Simulation summary

perovskite phase of BaSnO$_{3}$, (110) film at -2% biaxial strain, space group Imma, pseudocubic axes a ≤ b, single domain at 0 K and fixed strain; DFT-PBEsol (remark: not checked against measurements; functionals give different space groups); minimum principal static relative permittivity: 17.4; second-largest principal static dielectric constant: 19.3; highest principal value of the static permittivity tensor: 19.3
Ca$_{3}$Ti$_{2}$O$_{7}$ (Ruddlesden-Popper), stress-free, space group Cmc21, the ideal Ruddlesden-Popper cell's axes a ≤ b, single domain at 0 K and fixed strain; r2SCAN+rVV10 with PBEsol's Born charges and ε∞ (remark: this method missed its lab check; the cell is polar, so this may be a frozen ferroelectric's response); minimum principal static relative permittivity: 25.8; second-largest principal static dielectric constant: 92.8; highest principal value of the static permittivity tensor: 95.2
a (111) superlattice of perovskite SrTiO3 and BaTiO3, 1 and 3 cation planes in turn, stress-free, space group R3m, pseudocubic axes a ≤ b ≤ c, single domain at 0 K and fixed strain; DFT-PBEsol (remark: the same calculation in r2SCAN+rVV10 missed its lab check; functionals disagree over twofold along one direction; the cell is polar, so this may be a frozen ferroelectric's response; omits the quantum motion that keeps real SrTiO3 non-polar); minimum principal static relative permittivity: 45.9; second-largest principal static dielectric constant: 97.8; highest principal value of the static permittivity tensor: 98.7
r-TiO$_{2}$ (rutile phase), (110) film clamped to the lattice of WO2, space group Imma, the ideal rutile cell's axes a ≤ b, single domain at 0 K and fixed strain; r2SCAN+rVV10 with PBEsol's Born charges and ε∞ (remark: this method missed its lab check; undoped rutile TiO2 comes out much too soft); minimum principal static relative permittivity: 31.6; second-largest principal static dielectric constant: 64.0; highest principal value of the static permittivity tensor: 79.6